Calculated properties

MACE-MPA-0 (machine-learned potential) gives monoclinic CoNb₂Si₂ in C2/m a V/N of 14 Å³/atom. SG4 predicts that the (112̄0) surface of rhombohedral Ca₄Se₃ in R3̄m (10.3 Å slab) (remark: doubtful) has an average DOS within approximately ±0.2 eV of the Fermi level of 0.356 states/eV per atom. vdW-DF-cx gives rutile TiO₂ in P4₂/mnm a shear modulus (VRH average) of 96.48 GPa, an isotropic Young's modulus in the Voigt–Reuss–Hill (VRH) scheme of 253.6 GPa, an elastic stiffness c11 of 259.2 GPa, an elastic stiffness c12 of 215.7 GPa, an elastic stiffness c13 of 162.2 GPa and an elastic stiffness c33 of 489.4 GPa. Measurements on it find a shear modulus of 110 GPa (rutile, 298 K), a Young's modulus of 283 GPa (rutile, ceramic), a C11 of 271.43 GPa (rutile, single crystal, 298 K), a C12 of 177.96 GPa (rutile, single crystal, 298 K), a C13 of 146.6 GPa (rutile, single crystal) and a C33 of 484 GPa (rutile, single crystal, 298 K, adiabatic). rev-vdW-DF2 predicts that triclinic NiTeBr in P1̄ has a unit cell dimension a of 3.642 Å, a b lattice parameter of 6.595 Å, a c lattice constant of 6.628 Å, a density of 6.537 g/cm³, an average distance from each atom to its closest neighbor of 2.538 Å and a mean interatomic distance between nickel and its 6 nearest neighbouring atoms of 2.552 Å. r²SCAN predicts that neutral interstitial N (Nᵢ) in monoclinic WTa₃S₇Se in Cm (relative to the pure elements, supercell of 36 atoms) (remark: doubtful: it includes the strain energy of another functional's geometry) has a defect formation enthalpy ΔHf of 1.6 eV. MACE-MPA-0 (machine-learned potential) gives a neutral Nb vacancy (next to 5 Nb and 3 Rh) in Nb4Rh in R-3m (35-atom cell, Nb-rich) a defect formation enthalpy ΔHf of 2.6 eV. HSEsol predicts that a sheet of Bi₂STeI₂ (remark: doubtful) has an EA of 4.7 eV. r²SCAN gives a (0001) film of CoRu₄ (≈11-Å-thick layer, film plane {111} in the underlying cubic frame, outermost Ru exchanged for Cu) an average DOS within approximately ±0.2 eV of the Fermi level of 0.984 states/eV per atom, a spin polarization around the Fermi energy of 2.89 % and a largest single-site spin moment (m_max) of 1.988 μB. PBEsol+D3(BJ) predicts that the (112̄0) surface of rhombohedral KBr₃ in R3̄m (10.6 Å slab) has an IP of 5.9 eV. SevenNet-0 (machine-learned potential) gives Hg-site Tl (Tl_Hg) in cubic HgMg₃Se₄ in P4̄3m (1 of 4 replaced) a substitutional energy of -0.2 eV. GGA-PBEsol gives monoclinic IrZr₂P in P2₁/m a heat of formation of -1.1 eV/atom. r²SCAN predicts that Si-site Ga (Ga_Si) (6-fold site) in trigonal Ni₁₂Zr₂Si₇ in P3̄ (1 of 14 replaced) has a substitutional energy of 0.2 eV. HSE gives the (110) surface of monoclinic Ti₃Ca₂O₈ in C2/m (15.7 Å slab) a theoretical energy band gap of 4.5 eV. SCAN+rVV10 predicts that a neutral Ti monovacancy (V_Ti) (site 2 of 3) in monoclinic Ti₃HfO₈ in Cm (36 atoms/cell) has a total magnetic moment per cell of 4 μB and a largest single-site spin moment (m_max) of 0.706 μB. PET-MAD-S 1.6+D3(BJ) (machine-learned potential) predicts that the (112̄0) surface of rhombohedral HgCd₄S₂Se₃ in R3m (4.2 Å slab) has a specific surface energy of 0.4 J/m2. r²SCAN gives the (101̄1) surface of rhombohedral AgPt₂Sc₄ in R3̄m (7.9 Å slab) an average DOS within approximately ±0.2 eV of the Fermi level of 0.944 states/eV per atom. M06-SX gives trigonal Te in P3₁21 (remark: doubtful: it relaxed to a cell whose proportions differ from the given one's by over 8%) a theoretical largest energy gap near the Fermi level of 1.682 eV and a theoretical HOMO-LUMO gap of 1.682 eV. In experiments on it, the band gap is 0.33 eV. LDA predicts that Sc-site Pt (Pt_Sc) in wolframite-type TaScO₄ in P2/c (1 of 4 replaced) (remark: doubtful: the moment doesn't fit the electron count, so bands are partly filled on this k-mesh) has a total magnetic moment per cell of 0.685 μB and a largest single-site spin moment (m_max) of 0.367 μB. r2SCAN+D3(BJ) predicts that monoclinic OsKOCl₄ in C2/m has a theoretical energy band gap of 0.0 eV. HSE gives N-site B (B_N) in pyrite-type SiN₂ (1 of 16 replaced) (remark: doubtful: two programs disagree under PBEsol) a largest single-site spin moment (m_max) of 0.541 μB. r²SCAN gives Au-site Zn (Zn_Au) in rhombohedral Au₃Rb₂CsAs₂ in R3̄m (1 of 12 replaced) a unit cell dimension a of 6.392 Å, a c lattice constant of 21.03 Å, a doped-site bond distance d_avg, averaged over the 2 nearest neighbours of 2.380 Å and a volume change per atom of -1.248 %. MACE-MPA-0 (machine-learned potential) predicts that Mn-site Zn (Zn_Mn) (4-fold site) in tetragonal NiMn₅S₈ in I4̄m2 (1 of 10 replaced) has a substitutional energy of -0.3 eV. PET-OMat-S (machine-learned potential) gives trigonal Al₆Cu₃Ni in P3m1 a heat of formation of -0.3 eV/atom. LDA predicts that C-site Ni (Ni_C) (2-fold site) in orthorhombic Mg₂C₃ in Pnnm (1 of 24 replaced) (remark: doubtful: it includes the strain energy of another functional's geometry) has a substitutional energy of 3.5 eV. r²SCAN gives the (0001) surface of rhombohedral AgPt₄ in R3̄m (11.6 Å slab) a specific surface energy of 1.8 J/m2. GGA-PBEsol predicts that the (101) surface of tetragonal Bi₂Ti in I4/mcm (11.2 Å slab) has an average DOS within approximately ±0.2 eV of the Fermi level of 0.724 states/eV per atom. TASK gives a neutral Li-on-Hg antisite in Li2HgBr4 in I-42m (35-atom cell) a total magnetic moment per cell of 0.995 μB and a largest single-site spin moment (m_max) of 0.127 μB. HSE gives the (112̄0) surface of rhombohedral AuMg₂Ba in R3m (4.8 Å slab) a theoretical energy band gap of 0.0 eV. rVV10 gives a sheet of monoclinic BiTe₂ in C2/m (1-layer slab) a heat of formation of 0.1 eV/atom. HSE gives KCuSi2 in P4/mmm a hole eff. mass (directional harmonic avg.) of 0.613 m0. BEEF-vdW gives neutral antisite S on the Pb sublattice (S_Pb) in triclinic Sn₂Pb₂S₃Te in P1̄ (relative to the pure elements, supercell of 32 atoms) (remark: doubtful: it includes the strain energy of another functional's geometry) a defect formation enthalpy ΔHf of 1.9 eV. LDA predicts that cubic V₄Co₃CaO₁₂ in Im3̄ has an average DOS within approximately ±0.4 eV of the Fermi level of 0.997 states/eV per atom, a spin polarization around the Fermi energy of -42.02 % and a largest single-site spin moment (m_max) of 1.565 μB.